DFT results

## RhAl7 (Fm-3m)
r2SCAN results
Fermi-level DOS projected onto Rh 4d orbitals (per eV per Rh atom): 0.44
Fermi-level DOS projected onto Al 3p orbitals (per eV per Al atom): 0.23

## Ni$_{3}$Sb$_{2}$Se$_{2}$ (No. 12)
r2SCAN results
Fermi-level DOS projected onto Ni 3d orbitals (per eV per Ni atom): 0.34
Fermi-level DOS projected onto Sb 5s orbitals (per eV per Sb atom): 0.036
Fermi-level DOS projected onto Sb 5p orbitals (per eV per Sb atom): 0.30
Fermi-level DOS projected onto Se 4p orbitals (per eV per Se atom): 0.21

## ZrNi4Ru (F-43m)
r2SCAN results
Fermi-level DOS projected onto Zr 4d orbitals (per eV per Zr atom): 0.67
Fermi-level DOS projected onto Ni 3d orbitals (per eV per Ni atom): 1.04
Fermi-level DOS projected onto Ru 4d orbitals (per eV per Ru atom): 2.34

## Ta5Nb6W (Immm)
r2SCAN results
Fermi-level DOS projected onto Ta 5d orbitals (per eV per Ta atom): 1.07
Fermi-level DOS projected onto Nb 4d orbitals (per eV per Nb atom): 1.05
Fermi-level DOS projected onto W 5d orbitals (per eV per W atom): 0.65

## La$_{6}$AuIn$_{5}$ (No. 71)
r2SCAN results
Fermi-level DOS projected onto La 5d orbitals (per eV per La atom): 1.11
Fermi-level DOS projected onto La 4f orbitals (per eV per La atom): 0.082
Fermi-level DOS projected onto Au 5d orbitals (per eV per Au atom): 0.19
Fermi-level DOS projected onto In 5s orbitals (per eV per In atom): 0.036
Fermi-level DOS projected onto In 5p orbitals (per eV per In atom): 0.38

## Y5SnBi4 (I4/m)
r2SCAN+rVV10 results
Fermi-level DOS projected onto Y 4d orbitals (per eV per Y atom): 0.23
Fermi-level DOS projected onto Sn 5s orbitals (per eV per Sn atom): 0.003
Fermi-level DOS projected onto Sn 5p orbitals (per eV per Sn atom): 0.83
Fermi-level DOS projected onto Bi 6s orbitals (per eV per Bi atom): 0.002
Fermi-level DOS projected onto Bi 6p orbitals (per eV per Bi atom): 0.23

## CaNiSn (No. 62)
r2SCAN results
Fermi-level DOS projected onto Ca 3d orbitals (per eV per Ca atom): 0.33
Fermi-level DOS projected onto Ni 3d orbitals (per eV per Ni atom): 0.55
Fermi-level DOS projected onto Sn 5s orbitals (per eV per Sn atom): 0.036
Fermi-level DOS projected onto Sn 5p orbitals (per eV per Sn atom): 0.56

## Ni$_{5}$GeSe$_{2}$ (No. 139)
r2SCAN+rVV10 results
Fermi-level DOS projected onto Ni 3d orbitals (per eV per Ni atom): 0.50
Fermi-level DOS projected onto Ge 4s orbitals (per eV per Ge atom): 0.007
Fermi-level DOS projected onto Ge 4p orbitals (per eV per Ge atom): 0.14
Fermi-level DOS projected onto Se 4p orbitals (per eV per Se atom): 0.36

## ScFe$_{3}$Ge$_{2}$ (No. 194)
r2SCAN results
Fermi-level DOS projected onto Sc 3d orbitals (per eV per Sc atom): 0.64
Fermi-level DOS projected onto Fe 3d orbitals (per eV per Fe atom): 0.73
Fermi-level DOS projected onto Ge 4s orbitals (per eV per Ge atom): 0.023
Fermi-level DOS projected onto Ge 4p orbitals (per eV per Ge atom): 0.23

## La2Co2Ge2N (C2/m)
r2SCAN results
Fermi-level DOS projected onto La 5d orbitals (per eV per La atom): 0.38
Fermi-level DOS projected onto La 4f orbitals (per eV per La atom): 0.076
Fermi-level DOS projected onto Co 3d orbitals (per eV per Co atom): 0.53
Fermi-level DOS projected onto Ge 4s orbitals (per eV per Ge atom): 0.020
Fermi-level DOS projected onto Ge 4p orbitals (per eV per Ge atom): 0.30
Fermi-level DOS projected onto N 2p orbitals (per eV per N atom): 0.14

## YCoIr$_{2}$Ga$_{4}$ (No. 166)
r2SCAN results
Fermi-level DOS projected onto Y 4d orbitals (per eV per Y atom): 0.63
Fermi-level DOS projected onto Co 3d orbitals (per eV per Co atom): 0.57
Fermi-level DOS projected onto Ir 5d orbitals (per eV per Ir atom): 0.44
Fermi-level DOS projected onto Ga 4s orbitals (per eV per Ga atom): 0.021
Fermi-level DOS projected onto Ga 4p orbitals (per eV per Ga atom): 0.23

## TlSr(CO$_{3}$)$_{2}$ (No. 15)
r2SCAN results
Fermi-level DOS projected onto Tl 6s orbitals (per eV per Tl atom): 0.49
Fermi-level DOS projected onto Tl 6p orbitals (per eV per Tl atom): 0.019
Fermi-level DOS projected onto Sr 4d orbitals (per eV per Sr atom): 0.021
Fermi-level DOS projected onto C 2p orbitals (per eV per C atom): 0.016
Fermi-level DOS projected onto O 2p orbitals (per eV per O atom): 0.085